transition-state theory on r²SCAN+rVV10 predicts that one CO2 molecule in a-SiO2 with a low mass density (at the bottleneck of one simulation cell, within a ring of 9 Si and 9 O, centered 2.34 Å from the nearest atom of the unperturbed glass, shortest contact C···O 2.56 Å) (remark: not checked against measurements; the glass is a bond-switching model; uncertain by an order of magnitude or more; a real film may be far more permeable) has a log_10 of the 200 °C dilute-gas permeability through that cell, expressed in mol s⁻¹ m⁻¹ Pa⁻¹ of -19.8, a log_10 of the 400 °C dilute-gas permeability through that cell, expressed in mol s⁻¹ m⁻¹ Pa⁻¹ of -18.4 and a log_10 of the 900 °C dilute-gas permeability through that cell, expressed in mol s⁻¹ m⁻¹ Pa⁻¹ of -16.9.